DFT results

r²SCAN run on LaZr (Pbcm) finished: bare Drude plasma energy = 2.84 eV, minimum Drude plasma frequency over polarization directions = 2.56 eV, first (lowest) plasmon energy = 10.30 eV, −ε1/ε2 at 633 nm = 0.33, fraction of incident sunlight absorbed by an opaque specimen = 33 %, visible light transmittance of a 10 nm film = 18 %
r2SCAN+rVV10 run on Ba2Bi3Sb2 (C2/m) finished: size of the Sb NMR quadrupolar coupling CQ = 330 MHz, maximum antimony nuclear quadrupole resonance (NQR) frequency = 89.1 MHz
r²SCAN run on Y3Rh9Si2Sb3 (P-62m, #189) finished: dNN(Rh–Si) = 2.42 Å, dNN(Rh–Sb) = 2.72 Å, dNN(Y–Rh) = 2.89 Å
r2SCAN+rVV10 shifted to the HSE06 gap run on Cs2TcIBr5 (I4mm) finished: refractive index extrapolated to infinite wavelength = 2.09, ε∞ = 4.35, RI at 589 nm = 2.27, Δn(λ → ∞) = 0.075, optical anisotropy Δn (589 nm) = 0.143, photon energy at which the direct absorption coefficient reaches 1 μm⁻¹ = 2.55 eV
r²SCAN run on CoRhAs6 (C2/m, #12) finished: number of electrons in occupied 3d states per Co atom = 7.9, occupied Co 3d band center relative to the Fermi level = -2.56 eV, number of electrons in occupied 4d states per Rh atom = 8.2, occupied Rh 4d band center relative to the Fermi level = -3.71 eV, number of electrons in occupied 4s states per As atom = 1.7, occupied As 4s band center relative to the Fermi level = -11.64 eV
r2SCAN+rVV10 run on C4H6S4 (P21/c) finished: effective electron mass at 7° to the c direction = 1.9 m_0, electron effective mass along [010] = 3.1 m_0, CB effective mass me* at 7° from the a* direction = 3.7 m_0
r²SCAN run on Hf2Ni3Cu2 (C2/m) finished: volume-specific absorption cross-section σ_abs/V of a small sphere in H₂O (400–700 nm) = 17 μm²/μm³, volume-specific absorption cross-section σ_abs/V of a small sphere in H₂O (700–1350 nm) = 4.6 μm²/μm³
r²SCAN run on Fe2TiSi (P4/mmm, #123) finished: reflectance (λ = 450 nm) = 59 %, reflectance (λ = 550 nm) = 52 %, reflectance (λ = 633 nm) = 52 %, reflectance (λ = 650 nm) = 52 %
r2SCAN+rVV10 run on C20H12Cd3N14S6 (P-1) finished: Pugh ratio (K/G) = 2.36, longitudinal sound velocity = 3.42 km s⁻¹, transverse speed of sound = 1.78 km s⁻¹, mean acoustic wave velocity = 1.99 km s⁻¹, Debye temperature = 250 K, κph,min = 0.69 W/m-K
r²SCAN run on Ti2MoCo6Ni3 (R3m, #160) finished: resistivity–mean free path product along the worst axis = 39.8 ×10⁻¹⁶ Ω m², transport spin polarization Pt = -16 %
r²SCAN run on SnP2O6 (C2/c) finished: heat of formation = -2.07 eV per atom
r2SCAN+rVV10 run on Na3LaI6 (C2, #5) finished: theoretical Eg = 3.59 eV
r²SCAN run on Sc2SnO (Pnma, #62) finished: resistivity–mean free path product along the worst axis = 61.2 ×10⁻¹⁶ Ω m², transport spin polarization Pt = -6 %
r²SCAN run on V2Mn3Al (Cmmm, #65) finished: shear modulus = 85.0 GPa, elastic modulus = 200 GPa, Poisson ratio (ν) = 0.17, calculated density = 5.94 g/cm^3, B = 102 GPa, AU = 0.53
r²SCAN run on Y6P5Te (C2/m, #12) finished: B0 = 86 GPa
r²SCAN run on Ag3Zn (Pmmn, #59) finished: plasma frequency ωp = 8.26 eV, square root of the mean-square Fermi velocity = 13.1 ×10⁵ m/s, product of electrical resistivity ρ and carrier mean free path λ = 9.84 ×10⁻¹⁶ Ω m², min. plasma freq. = 7.50 eV, max. plasma freq. = 9.16 eV, ρ0λ along the best axis = 8.13 ×10⁻¹⁶ Ω m²